When Rb4La3PaTe8 [R-3m, rhombohedral] is calculated with r²SCAN+rVV10, the average Bader charge of Rb is 0.78 e, the average Bader charge of La is 1.74 e, the average Bader charge of Pa is 1.85 e and the average Bader charge of Te is -1.27 e. We ran DFT-HSE06 on NaBeZnAs2 [C2/m, monoclinic] and found that its calculated VBM–CBM gap is 0.78 eV. When BaRh3P2 [C2/m, monoclinic] is calculated with DFT-r2SCAN, the real part of the dielectric function at 633 nm is -0.94 and the imaginary permittivity ε″ at 633 nm is 18. We ran DFT-r2SCAN on Ti3MoPt [Cmcm, orthorhombic] and found that its ε″ (interband, 0.5 eV) is 53, its ε″ (interband, 0.75 eV) is 57, its ε″ (interband, 1 eV) is 47, its ε″ (interband, 1.25 eV) is 43, its ε″ (interband, 1.5 eV) is 44 and its ε″ (interband, 2 eV) is 37. We ran DFT-r2SCAN on Na3PaZr2Se6 [P-1] and found that its Pa-6d N(EF) per eV per Pa atom is 0.28, its Pa-5f N(EF) per eV per Pa atom is 0.92, its Zr-4d N(EF) per eV per Zr atom is 0.65 and its Se-4p N(EF) per eV per Se atom is 0.039. When Cd3MnTe4 [Pmm2, orthorhombic] is calculated with r²SCAN+rVV10, the first-neighbor distance r(Mn–Te) is 2.72 Å and the first-neighbor distance r(Cd–Te) is 2.82 Å. When ZrNi3 [R-3m, rhombohedral] is calculated with DFT-r2SCAN, the formation energy is -0.44 eV per atom. We ran DFT-r2SCAN on Rb5F6 [C2/m, monoclinic] and found that its electronic DOS at the Fermi energy is 1.12 per eV per atom. When Ca3Ag2AuIn3 [P-62m, hexagonal] is calculated with DFT-r2SCAN, the formation energy is -0.53 eV per atom. When MgRuZn4 [Immm, orthorhombic] is calculated with DFT-r2SCAN, the bulk elastic modulus is 119 GPa. We ran DFT-r2SCAN on Ba2Rh2Ge [C2/c] and found that its number of electrons in occupied 4p states per Ge atom is 3.1 and its normalized first moment of the occupied Ge 4p projected density of states about EF is -2.84 eV. When Gd2SiI2 [P-3m1, trigonal] is calculated with r²SCAN+rVV10, the electron band mass is 0.37 m_e.